First-principles data

According to PET-OMAD-S (machine-learned potential), Mg2SnSiN4 (I-4) (-2% biaxial strain in the (001) plane) has an energy relative to the unstrained cell of 4.565 meV/atom and a mean in-plane stress, positive in tension of -3.183 GPa.

At the GGA-PBE level, RuAl2 (P-3m1, #164) (keeping the CoAl2 lattice) (remark: doubtful: differences from other cells or methods may come from unequal k-meshes, smearings or other settings; without LO-TO splitting) shows a highest zone-center phonon of 410 cm⁻¹.

According to DFT-LDA, TaNbO5 (Pm, #6) (-2% strain applied along the [001] axis) has a lattice constant a of 3.807 Å, a lattice constant c of 6.579 Å, a density of 6.336 g/cm³, a longest distance from O to its first shell of neighbours of 2.207 Å and a mean transverse strain of 0.843 %.

At the GGA-PBEsol level, ScIn2GaO6 (R3) (+2% uniaxial strain along [1-100]) shows an electron effective mass of 0.28 electron masses.